First-principles data

[r2SCAN] monoclinic Cu5Hg2Ga5Cl24 (copper mercury gallium chloride) in P2, no. 3, spin polarisation off: theoretical Eg = 0.51 eV
[PBEsol] SiC: 4H-SiC with 3 H added and 1 Si removed, in charge state +1, structure 216d56: E − E_start = -9.35 eV
[r2SCAN] orthorhombic K2Cu9S6 (potassium copper sulfide) in Amm2, no. 38: density ρ = 4.66 g/cc, energy of cohesion = 3.67 eV per atom, N(EF) = 0.178 per eV per atom
[r2SCAN] orthorhombic Ca2LaPtGe2 (calcium lanthanum platinum germanide) in Pnma, no. 62: density ρ = 5.98 g/cc, energy of cohesion = 4.49 eV per atom, N(EF) = 0.395 per eV per atom
[r²SCAN+rVV10] orthorhombic Y2O2(SeO3) in Pnma, no. 62: magnetization M = 0.00 μB per atom
[ΔSCF with PBEsol] garnet phosphor {Ca9Y3}[Al8](Si9Al3)O48 activated with cerium: emission transition energy = 2.461 eV
[PBE] rhombohedral NbS2 (niobium sulfide) in R3m, no. 160: magnetization M = 0.00 μB per atom
[r2SCAN] monoclinic AcB3O6 in C2/c, no. 15: density ρ = 5.28 g/cc, energy above the convex hull of competing phases = 12 meV atom⁻¹, energy of cohesion = 6.90 eV per atom
[r2SCAN] CaHfF6 in Fm-3m: volume = 19.2 A^3/atom
[PBE] tetragonal KRh2Pb2 intermetallic in I4/mmm, no. 139, (001) face: electron work function = 1.53 eV
[r²SCAN+rVV10] orthorhombic BPS4 in I222, no. 23: shear modulus = 10 GPa, Young's modulus = 25 GPa
[r2SCAN] tetragonal CuScTe2 (copper scandium telluride) in I-42d, no. 122: theoretical Eg = 1.17 eV